Calculated properties

DFT-PBE gives the (110) surface of YCu [Pm-3m] an E<sub>vac</sub> − E<sub>F</sub> of 3.2 eV.
DFT-PBE gives the (105) surface of tetragonal ThGa<sub>2</sub> [I4<sub>1</sub>/amd, tetragonal] an E<sub>vac</sub> − E<sub>F</sub> of 4.0 eV.
DFT (r2SCAN) predicts that the (201) surface of monoclinic SrCuC [C2/m, monoclinic] has an E<sub>vac</sub> − E<sub>F</sub> of 3.0 eV.
DFT (r2SCAN) gives the (001) surface of BaSc4Au3Sb [P4/nmm] an E<sub>vac</sub> − E<sub>F</sub> of 2.0 eV.
DFT (r2SCAN) gives the (210) surface of orthorhombic HfP<sub>2</sub> [Pnma, orthorhombic] an E<sub>vac</sub> − E<sub>F</sub> of 4.3 eV.
DFT (r2SCAN) gives the (10-12) surface of hcp Ti an E<sub>vac</sub> − E<sub>F</sub> of 3.5 eV. In experiments on Ti (P63/mmc), the work function is 4.14 eV (mean of literature values, contact potential).
DFT (r2SCAN) gives the (110) surface of cubic Ca<sub>6</sub>Sn<sub>2</sub>ON [Fm-3m, cubic] an E<sub>vac</sub> − E<sub>F</sub> of 2.7 eV.
DFT (r2SCAN) predicts that the (010) surface of orthorhombic LaRh [Cmcm, orthorhombic] has an E<sub>vac</sub> − E<sub>F</sub> of 2.8 eV.
DFT-PBE predicts that the (0001) surface of trigonal Ba<sub>2</sub>Au [P-3m1, trigonal] has an E<sub>vac</sub> − E<sub>F</sub> of 2.5 eV.
r2SCAN+rVV10 gives the (110) surface of cubic CaScAu<sub>2</sub> [Fm-3m, cubic] an E<sub>vac</sub> − E<sub>F</sub> of 3.3 eV.
DFT (r2SCAN) gives the (01-18) surface of eta-Hf<sub>3</sub>N<sub>2</sub> [R-3m, rhombohedral] an E<sub>vac</sub> − E<sub>F</sub> of 2.8 eV.
DFT (r2SCAN) predicts that the (0001) surface of rhombohedral KBi<sub>2</sub>Te<sub>4</sub> [R-3m, rhombohedral] has an E<sub>vac</sub> − E<sub>F</sub> of 5.8 eV.